According to r2SCAN+rVV10, Rb2MoI4Br2 in I4/mmm, #139 has an average volume per atom of 36.9 Å³ per atom.

According to r2SCAN+rVV10, WRu2Ni in P4/mmm, #123 (uniaxial strain ∥ [001]: -1%) has an average volume per atom of 13.2 Å³ per atom.

According to GGA-PBEsol, orthorhombic tridymite (SiO2) in C2221, #20 (under biaxial strain of +2% in the (100) plane) has a minimum optical phonon frequency ω_min at the Γ point (imaginary modes negative) of 11.13 cm^-1.

At the r²SCAN level, PdAuZn10 in C2/m shows an average of the 12 shortest interatomic distances from the Au site of 2.745 angstrom.

At the GGA-PBEsol level, EuLa2Ga3 in P4/mmm, #123 shows a minimum optical phonon frequency ω_min at the Γ point (imaginary modes negative) of 59.70 cm^-1.

At the PET-OMat-S (machine-learned potential) level, Sc2Te in I4/mmm, #139 (under biaxial strain of -1.5% in the (001) plane) shows an average volume per atom of 22.5 Å³ per atom.

According to PET-MAD-S 1.6 (machine-learned potential), CGe9Si2 in P3m1, #156 (remark: without LO-TO splitting) has an ω_max(Γ) of 626 cm^-1.

At the GGA-PBEsol level, HfNbCu in P4/nmm, #129 (lattice fixed to that of HfMoCu) shows a minimum optical phonon frequency ω_min at the Γ point (imaginary modes negative) of 71.04 cm^-1.

At the GGA-PBEsol level, La2Y2Sn2O in I4/mmm shows a minimum optical phonon frequency ω_min at the Γ point (imaginary modes negative) of 67.03 cm^-1, a phonon contribution to the basal-plane electrical resistivity at room temperature of 104.3 uOhm cm, an e-ph resistivity at room temperature (I ∥ c) of 121.5 uOhm cm, an electron-phonon interaction constant lambda of 0.459 and an average distance an electron travels between collisions at room temperature of 2.470 nm.

According to r2SCAN+SOC, Cu2ZnTiS2Se2 in Fmm2, #42 has an effective mass of electrons of 1.17 m_0.

At the r²SCAN level, cuprostibite (Cu2Sb) shows a (ρλ)_c of 14.29 10⁻¹⁶ Ω m².

At the SCAN+rVV10 level, ScGaAlN3 in Imm2 shows a theoretical energy band gap of 2.07 eV.

At the r²SCAN level, Fe2MnCo5Al4 in I4/mmm, #139 shows a formation energy per atom of -0.37 eV/atom.

At the GGA-PBEsol level, ZrNbC2 in R-3m shows a room-temperature resistivity of 19.0 uOhm cm. Experimentally, Zr0.5Nb0.5C (alloy, Fm-3m) has a resistivity of 68 μΩ cm (before irradiation).

At the r²SCAN level, ordered HgS0.25Te0.75 in R3m, #160 shows an average volume per atom of 33.0 Å³ per atom.

At the optPBE-vdW level, Ti2CuGe in P4/mmm, #123 (under biaxial strain of +0.5% in the (001) plane) shows an average volume per atom of 15.1 Å³ per atom.

At the r²SCAN level, Y2BiO2 in I4/mmm, #139 (under biaxial strain of -2.4% in the (100) plane) shows an average volume per atom of 19.7 Å³ per atom.

According to HISS, Mn3Co4Ge in I4/mmm, #139 (under biaxial strain of +1.6% in the (100) plane) has a total magnetic moment per atom of 2.55 μB per atom.

At the GGA-PBEsol level, LaTiTaO6 in P-31c, #163 (+1% equibiaxial strain in (0001), other strain components zero) shows an E(ε) − E(0) of 3.410 meV atom⁻¹ and an average in-plane normal stress (+ tensile, − compressive) of 4.016 GPa.

According to HSEsol, LaAs2 in P21/m, #11 (remark: doubtful) has a density of states within about 0.2 eV of the Fermi energy of 0.330 states/eV per atom.

At the r²SCAN level, L12 CrNi3 (uniaxial strain ∥ [001]: +2%) shows a density of 8.578 g/cm³, a ⟨dNN⟩ of 2.477 angstrom, a minimum distance from Cr to its nearest neighbors of 2.477 angstrom, a maximum first-shell bond length around chromium of 2.511 angstrom and a mean transverse normal strain of -0.712 %.

According to r²SCAN, Hg3ZnTe4 in I-42m has an a-axis lattice constant of 6.455 angstrom, a cell parameter along the c axis of 12.89 angstrom, a density of 7.278 g/cm³ and a ⟨dNN⟩ of 2.727 angstrom.

According to AM05, La3Fe2RuCo6 in C2/m, #12 (remark: doubtful: it includes the strain energy of another functional's geometry) has a mixing energy relative to LaRuCo2 and LaFeCo2 in the R-3m structure of -1.485 meV atom⁻¹.

According to PBEsol+U, Zn6SnO8 in Fm-3m, #225 has a minimum optical phonon frequency ω_min at the Γ point (imaginary modes negative) of 64.82 cm^-1, a mean high-frequency relative permittivity of 4.846, a directionally averaged long-wavelength refractive index of 2.201 and an optical birefringence (extraordinary minus ordinary) of 0.000.

At the r²SCAN level, LiIrSe2 in R-3m, #166 (under biaxial strain of +3% in the (11-20) plane) (remark: without LO-TO splitting) shows an ω_max(Γ) of 211 cm^-1.

According to SG4, K2GaF5 in P4/mmm, #123 has an elastic stiffness coefficient c33 of 102.8 GPa, an elastic stiffness coefficient c44 of 5.75 GPa, a Poisson's ratio (Voigt–Reuss–Hill average) of 0.302, a vL (polycrystal) of 3.651 km s⁻¹, an aggregate shear-wave velocity VS of 1.946 km s⁻¹ and a Debye temperature from elastic constants of 249.5 K.

According to r2SCAN+D3(BJ), Zn2AsBr in I-42d has an effective mass of electrons of 0.14 m_0.

At the HSE level, CsKCd2SPo2 in Cm, #8 (under biaxial strain of +3.6% in the (001) plane) shows an a-axis lattice constant of 15.48 angstrom, a b lattice parameter of 4.894 angstrom, a cell parameter along the c axis of 8.756 angstrom, a density of 5.094 g/cm³, a ⟨dNN⟩ of 2.891 angstrom and a minimum distance from S to its nearest neighbors of 2.527 angstrom.

At the rev-vdW-DF2 level, Hg5SSeTe3 in R3m, #160 shows an average volume per atom of 33.6 Å³ per atom.

At the HSE level, HfV3C4 in Pm-3m, #221 shows a density of states within about 0.4 eV of the Fermi energy of 0.388 states/eV per atom, a shear modulus (VRH average) of 220.2 GPa, an isotropic Young's modulus in the Voigt–Reuss–Hill (VRH) scheme of 531.8 GPa, a frequency of the highest optical mode at Γ in the computed cell of 837.4 cm^-1, a mixing energy relative to HfC and VC in the Fm-3m structure of 183.2 meV atom⁻¹ and a Poisson's ratio (Voigt–Reuss–Hill average) of 0.208.

According to r²SCAN, WNbC2 in R3m, #160 has a minimum optical phonon frequency ω_min at the Γ point (imaginary modes negative) of 157.8 cm^-1.

At the vdW-DF-C09 level, CaPtZnAl2 in I4mm shows a density of states within about 0.2 eV of the Fermi energy of 0.482 states/eV per atom.